optB88-vdW//rev-vdW-DF2 predicts that the elementary step CH2NH2* → CHNH2* + H* on the Si-terminated (011) surface of MnP-type RhSi (axes b < a < c) (remark: the same calculation in rev-vdW-DF2 missed its lab check) has a forward barrier Ea,fwd, referenced to the adsorbed reactant of 0.83 eV.